DFT results

compound & symmetry & case & method & remark & result \\
\hline
rhombohedral ordered Cd$_{0.25}$Zn$_{0.75}$Te (11$\bar{2}$0) & R3m & 8.7 Å slab & PBEsol+D3 & - & electron affinity 3.49 eV \\
VCr2Mn & I4/mmm & - & r2SCAN+rVV10 & - & density of states within about 0.4 eV of the Fermi level 0.633 states/eV per atom \\
rhombohedral CoGe$_4$Pd & R$\bar{3}$m & Ru substituting for Co, 1 in every 4 substituted & r2SCAN meta-GGA & - & substitution energy -0.08 eV \\
trigonal In$_3$NiPd (10$\bar{1}$0) & P$\bar{3}$m1 & 3.8 Å slab & HSE06 hybrid DFT & doubtful & density of states within about 0.2 eV of the Fermi level 0.571 states/eV per atom \\
orthorhombic CdHg$_2$Se$_2$Te (1 0 0) & Cmc2$_1$ & 6.6 Å slab & HISS & - & calculated band gap 2.49 eV \\
monoclinic CsRbS$_4$Sb$_2$ (1 0 0) & C2 & 7.9 Å slab & HSEsol & doubtful: it includes the strain energy of another functional's geometry & surface energy 0.13 J/m² \\
rhombohedral Bi$_3$In$_4$ & R$\bar{3}$ & neutral In vacancy (site 2 of 3), 28-atom supercell, In-rich conditions & r2SCAN+SOC & doubtful: it includes the strain energy of another functional's geometry & formation energy 0.20 eV \\
monoclinic Rh$_4$SbSn$_3$ & Pm & neutral Sb vacancy, vs. pure elements, 32 atoms/cell & DFT (PBEsol) & - & formation energy 3.94 eV \\